Simulation summary

- Fe monomer on Pd(111): RPBE (remark: the same calculation in r2SCAN+rVV10 missed its lab check on metal adatoms; the slab's magnetism may be an artefact) adsorption energy from the free atom (negative if bound) -3.506 eV
- AlSb in F-43m, Se on Sb's site: HSE06 (remark: this method missed its lab check) highest stable charge 1 e, lowest stable charge 0.00 e
- MoCo2B4 in Immm, (011)-oriented single crystal, current in the (011) plane at 90° to [100], completely diffuse boundary scattering at the surfaces: r2SCAN + a Boltzmann size-effect model (remark: not checked against measurements; its bulk resistivity comes from a calculation that missed its lab check) thin-film resistivity at 295 K (5 nm thick) 37.2 μΩ cm, thin-film resistivity at 295 K (10 nm thick) 26.7 μΩ cm, thin-film resistivity at 295 K (20 nm thick) 20.9 μΩ cm
- formation of In(N(CH3)2)F2 and Al(N(CH3)2)2F from InF3 and Al(N(CH3)2)3 via gas-phase ligand exchange: collision theory for hard spheres 5 Å across (remark: not checked against measurements; no saddle was found, and the real rate may be far lower; the pair may be trapped as a complex) log10 of an upper bound on the rate constant in cm³ molecule⁻¹ s⁻¹ (100 °C, high-pressure limit) -9.6, log10 of an upper bound on the rate constant in cm³ molecule⁻¹ s⁻¹ (200 °C, high-pressure limit) -9.6, log10 of an upper bound on the rate constant in cm³ molecule⁻¹ s⁻¹ (300 °C, high-pressure limit) -9.5, log10 of an upper bound on the rate constant in cm³ molecule⁻¹ s⁻¹ (400 °C, high-pressure limit) -9.5
- α-quartz SiO2 in P3221, F on O's site next to Mg on Si's site, net spin 1 μB at charge 0 and 0 μB at charge -1: DD-r2SCAN (remark: such barriers missed their lab check, and real ones can be far lower) Marcus capture barrier (hole capture at charge -1) 0.68 eV
- (100)-oriented 180° domain boundary in polar orthorhombic HfO2, space group Pca2_1, ε_biax = -3% in the plane ⊥ polar axis, tetragonal pattern kept, polar layers shifted by ½ cell: HSE06 on r2SCAN+rVV10 geometries (remark: not checked against measurements) barrier for the whole wall to move one step (with oxygen staying in its cation tetrahedron) 1.7 mJ/m²
- amorphous In-Ga-Zn oxide (In:Ga:Zn = 1:1:2), 11 O atoms (those within 4 Å of the defect) at interstitial H (charge -1; as H on metal; nearest metals Ga at 1.7 Å, Zn at 2.2 Å, In at 2.2 Å, Zn at 2.8 Å and In at 3.1 Å): r2SCAN (remark: not checked against measurements; a learned potential made the glass; usually not the lowest form at this charge; without the cell's charged background, about 0.2 eV higher per unit of positive charge) mean initial-state O 1s binding-energy shift (relative to the same atoms without the defect) -0.12 eV
- the reaction Rh(EtCp)(cod)* → Rh(cyclo[CH2CH2CHCHCH2CHCHCH])(EtCp)* + H* on Rh(111) precovered with 7.6 O per nm², 1.57 nm² cell, cod: 1,5-cyclooctadiene: harmonic transition-state theory on rev-vdW-DF2 (remark: this method missed its lab check on clean surfaces' barriers; the layer has a lower arrangement that the search missed; the layer rearranges into a higher form than its reference, and a lower one may exist; the search may have missed a lower arrangement of the layer; any barrier to entering the layer is left out; may be too fast, as any rise to the separated fragments isn't counted) log10 of the reaction probability per collision from the gas (300 °C, if the layer doesn't block it) -0.5
- HfO2/SiO2 on Si0.5Ge0.5(001) strained to Si, Si atom (bonded to 2 O at 1.64 to 1.66 Å, 1 Si at 2.31 Å and 1 Ge at 2.33 Å; bonded to the added O; 0.8 Å into the Si0.5Ge0.5 from the Si0.5Ge0.5/SiO2 interface at the channel's upper face) at a Si dangling bond (backed by one Ge, one O and one Si) with added OH (charge 0; 0.2 Å into the amorphous SiO2 from the Si0.5Ge0.5/SiO2 interface at the channel's upper face) in a stack: PBEsol ΔSCF on HSE06 geometries (remark: atoms' shifts narrowly missed their lab check; one small model of the interface; the alloy is an ordered stand-in; the frozen core made Si's shifts 12% too large in test molecules) core-level Si 2p binding-energy shift (relative to the same atom without the defect) 0.46 eV, initial-state part of the Si 2p shift (relative to the same atom without the defect) 0.35 eV, final-state (screening) part of the Si 2p shift (relative to the same atom without the defect) 0.11 eV
- O vacancy with added N near the SiO2/Si(001) interface (model 3), depth in a-SiO2 = 1.8 Å, relative to interface 1: r2SCAN (remark: one site in one model; one charge is only metastable; includes a wider rearrangement of the stack; the defect moves or rebonds away from this site; its depth differs with its charge; the same calculation in HSE06 missed its lab check) transition level above valence band of Si (0/-1) 0.78 eV
- C₃≡Si• defect near the nitrided SiO2/4H-SiC interface on the (0001) and (000-1) faces, 0.7 Å into the 4H-SiC from interface 1, the Si face, (0001), of 4H-SiC against nitrided SiO2, total charge 0, reaction: Si-H + HF → Si-F + H2: RPBE (remark: one path at one site in one model; the products have a lower arrangement; not checked against measurements) reverse barrier 2.54 eV, reaction energy (final less initial state) -0.90 eV
- bare Cu(111), O atom (in C4CoO4; bonded to C; O-C 1.14 Å; one of 2 alike) of reacted Co2(CO)8 (split into 2 × C4CoO4 (on Cu)), coverage 1.14 per nm²: PBEsol ΔSCF on r2SCAN+rVV10 geometries (remark: its lab check passed, but had no case like this; other products may be lower; a charge-transfer final state, so the main line may lie higher) core-level O 1s binding energy (from the Fermi level, calibrated to one measured line) 533.16 eV
- polar orthorhombic (Pca21) HfO2 with Gd on 12.5% of the cation sites, Si on 6.25% of the cation sites and compensating vacancies on 3.12% of the O sites, stress-free, one quasi-random Hf26Gd4Si2O62 cell, uniform polarization reversal through the tetragonal structure: r2SCAN+rVV10 (remark: the polar phase is strongly distorted; includes an atom's hop to another site; the tetragonal structure is distorted) mean travel of the anions relative to the cations 0.422 Å, effective charge of an anion over its travel -1.94 e
- clean Mo(110), C atom (in C10H24N3W; bonded to N and 3 C; one of 2 alike) of reacted W(NtBu)2(NMe2)2 (split into C10H24N3W (on Mo) and C2H6N (on Mo)), 0.65 nm⁻² coverage: r2SCAN ΔSCF on r2SCAN+rVV10 geometries (remark: not checked against measurements; other products may be lower) core-level C 1s binding-energy shift (relative to C bonded to N and 3 C in gaseous W(NtBu)2(NMe2)2, after adding the adsorbate-free surface's work function) -0.21 eV, initial-state part of the C 1s shift (relative to C bonded to N and 3 C in gaseous W(NtBu)2(NMe2)2, after adding the adsorbate-free surface's work function) 1.72 eV, final-state (screening) part of the C 1s shift (relative to C bonded to N and 3 C in gaseous W(NtBu)2(NMe2)2, after adding the adsorbate-free surface's work function) -1.93 eV
- a-In–Ga–Zn–O with cation ratio In:Ga:Zn = 2:3:1, Ga atom (bonded to 5 O; 3.02 Å from the defect) at interstitial H (charge -1; as H on metal; nearest metals Ga at 1.7 Å, In at 1.9 Å, Ga at 2.8 Å, Ga at 3.0 Å and Ga at 3.0 Å): r2SCAN (remark: such values missed their lab check; a learned potential made the glass; usually not the lowest form at this charge) quadrupole coupling C_Q of ⁷¹Ga -16.6 MHz, field-gradient asymmetry η 0.85
- gas-phase ion-pair formation e⁻ + BMe2(SiMe3) → BMe2⁺ + SiMe3⁻ + e⁻: PBE0-D3(BJ)//ωB97X-D3(BJ) (remark: not checked against measurements) thermochemical threshold energy at 0 K 8.84 eV
- vacancy-compensated Sc-doped Pca2₁ Hf0.5Zr0.5O2, Sc on 12.5% of cation sites and vacancies on 3.12% of O sites, film orientation (001), biaxial strain +2%, one Hf14Zr14Sc4O62 SQS, switching path: uniform, polar ↔ spacer layer swap: r2SCAN (remark: the same calculation in r2SCAN+rVV10 missed its lab check; real films switch at far lower fields) intrinsic coercive field from the path's steepest slope (forward) 22.2 MV/cm, intrinsic coercive field from the path's steepest slope (backward) 15.1 MV/cm
- gas-phase dissociation Ir(NMe2)3⁺ → Ir(NMe2)2 + NMe2⁺ (rearranged): ωB97M-V//ωB97X-D3(BJ) (remark: not checked against measurements) dissociation energy at 0 K 1.93 eV
- near-interface H_i at the Al0.25Ga0.75N(0001)/Al2O3 interface, 2.4 Å into the Al0.25Ga0.75N from interface 2, the N face, (000-1), of Al0.25Ga0.75N against Al2O3, bonded to 1 N at charge +1, bonded to 2 Al + 1 Ga at charge -1: HISS (remark: one site in one model; one charge is only metastable; the same calculation in HSE06 missed its lab check) transition level above valence band of Al0.25Ga0.75N (+1/0) 5.27 eV
- β-Si3N4(0001) functionalized with NH2 at 6.0/nm² and NH at 6.0/nm², band of the Si-N stretch of NH2 bonded to Si (mixed with the motion of the slab's own bonds; 3 modes per cell) at the reacting site after the step N-H* + SiMe3(NMe2) → N-SiMe2(NMe2)* + CH4, in-plane cell area of 1.5 nm²: PBEsol (remark: the product may have lower forms) mean length of the stretching bonds 1.731 Å
- AlH(CH3)2* → AlH(CH3)* + CH3* on CH2CHCH2-precovered (3.0 nm⁻²) Al/Rh-terminated RhAl(110), in-plane cell area 1.01 nm²: r2SCAN+rVV10//rev-vdW-DF2 (remark: this method puts whole depositions too far uphill) reaction energy (each species adsorbed separately) 0.10 eV
- bixbyite diindium trioxide, (Mg_In–V_In) defect complex, 6-fold O-coordinated In site (mean distance 2.18 Å) and 6-fold O-coordinated In site (mean distance 2.19 Å), total magnetic moment 4 μB for q = +2 and 3 μB for q = +1: HSE06 (remark: the same atoms are lower as another defect; from an extrapolated curve; such barriers missed their lab check, and real ones can be far lower) classical capture barrier from the configuration-coordinate curves (electron capture at charge +2) 0.27 eV, Marcus capture barrier (electron capture at charge +2) 0.37 eV
- Ru(acac)2(CO)2 adsorbed on Al-terminated RuAl(100), acac: acetylacetonate: optB88-vdW//rev-vdW-DF2 (remark: the same calculation in rev-vdW-DF2 missed its lab check) adsorption energy (negative if bound) -4.86 eV
- ordered GeSe0.25S0.75 in P-1, point defect B_Ge, ordered alloy, 2i site coordinated by 2 S and 1 Se, mean distance 2.47 Å: HSE06 distance from the B atom to its nearest neighbour, S (charge +1) 1.80 Å, displacement of the B atom from the lattice site (charge +1) 1.14 Å, distance from the B atom to its nearest neighbour, S (charge -1) 1.88 Å, displacement of the B atom from the lattice site (charge -1) 1.56 Å